First-principles data

V_Ga^× (site 2 of 2) in Ga2MgRh4Zn (space group P4/mmm) (simulation box of 32 atoms) was studied in r²SCAN+SOC, where its density of states within about 0.4 eV of the Fermi level equals 0.440 states/eV per atom.
Within HSE06, Cr_Fe in kagome FeGe (substituted fraction x = 1/18) is found to have a density of states within about 0.4 eV of the Fermi level of 0.332 states/eV per atom, a spin polarisation near the Fermi level of 7.40 % and a largest spin moment on one atom of 2.735 μB.
V_Mo^× (6-fold site) in CMoNZr (space group P3) (simulation box of 36 atoms) was studied in HSE06, where its density of states within about 0.4 eV of the Fermi level equals 0.257 states/eV per atom.
V_Bi^× in As2BiLa4Te (space group P2/m) (simulation box of 32 atoms) was studied in BEEF-vdW, where its density of states within about 0.4 eV of the Fermi level equals 0.540 states/eV per atom.
V_Ga^× (site 3 of 4) in Al3Ga7 (space group P-1) (simulation box of 30 atoms) was studied in HSE06 (remark: doubtful), where its density of states within about 0.4 eV of the Fermi level equals 0.307 states/eV per atom.
Within LDA, B6MnV (space group Cm) is found to have a density of states within about 0.4 eV of the Fermi level of 0.337 states/eV per atom, a spin polarisation near the Fermi level of 7.03 % and a largest spin moment on one atom of 0.783 μB.
Within LDA, Ga_B in FeB-type BTi (25% Ga substitution) is found to have a density of states within about 0.4 eV of the Fermi level of 0.605 states/eV per atom.
Within vdW-DF-cx, Au19Sn4W (space group R3) is found to have a density of states within about 0.4 eV of the Fermi level of 0.377 states/eV per atom.
Within PBEsol, Y2ZrRh3 (space group P-3m1) is found to have a density of states within about 0.4 eV of the Fermi level of 0.628 states/eV per atom.
As4Rh6Sc (space group P-6m2) was studied in optPBE-vdW, where its density of states within about 0.4 eV of the Fermi level equals 0.546 states/eV per atom.
Pd_Cu in Al3CuNi2 (space group P4/mmm) (substituted fraction x = 1/4) was studied in PBEsol, where its density of states within about 0.4 eV of the Fermi level equals 0.317 states/eV per atom.
Ga8RhSc2 (space group Cmmm) was studied in LDA, where its density of states within about 0.4 eV of the Fermi level equals 0.341 states/eV per atom.
AlAs4Ga5N2 (space group Cm) was studied in AM05, where its density of states within about 0.4 eV of the Fermi level equals 0.033 states/eV per atom.
Within vdW-DF3-opt1, Ge_Ga in Ga2O9Sr3Ta (space group P-3m1) (substituted fraction x = 1/4) is found to have a density of states within about 0.4 eV of the Fermi level of 0.334 states/eV per atom.
Mg6Pd2AlGa (space group Pmm2) was studied in rev-vdW-DF2, where its density of states within about 0.4 eV of the Fermi level equals 0.345 states/eV per atom.
Within HSE06, TiWMo2Si8 (space group P4/mmm) is found to have a density of states within about 0.4 eV of the Fermi level of 0.163 states/eV per atom.
Sb substituting for Te (site 2 of 3) in Hf2STe3 (space group Pm) (1 in 12) was studied in LDA, where its density of states within about 0.4 eV of the Fermi level equals 0.299 states/eV per atom.
Within TM, V_Ge^× in Ga3Ge2PtSc2Y (space group Amm2) (simulation box of 36 atoms) is found to have a density of states within about 0.4 eV of the Fermi level of 0.419 states/eV per atom.
Within HISS, Al6CaPd4 (space group P-6m2) is found to have a density of states within about 0.4 eV of the Fermi level of 0.277 states/eV per atom.
CO2Ti6 (space group P-31m) was studied in LDA, where its density of states within about 0.4 eV of the Fermi level equals 0.848 states/eV per atom.
Pb_Sn in HfRh6Sn (space group P4/mmm) (substituted fraction x = 1/4) was studied in HSEsol, where its density of states within about 0.4 eV of the Fermi level equals 0.481 states/eV per atom.
Within MS1, Co_Ir in Ir2PdY3 (space group Cmmm) (12.5% Co substitution) (remark: doubtful: the run may have ended in a false, metastable or unconverged electronic or spin state) is found to have a density of states within about 0.4 eV of the Fermi level of 0.487 states/eV per atom, a net spin moment of the cell of 0.000 μB and a largest spin moment on one atom of 0.000 μB.
Within LAK, Nb4FeP (space group P4/mcc) is found to have a density of states within about 0.4 eV of the Fermi level of 0.830 states/eV per atom.
Co5IrTiV5 (space group Cm) was studied in HSE06, where its density of states within about 0.4 eV of the Fermi level equals 0.295 states/eV per atom, its spin polarisation near the Fermi level equals 62.78 % and its largest spin moment on one atom equals 1.802 μB.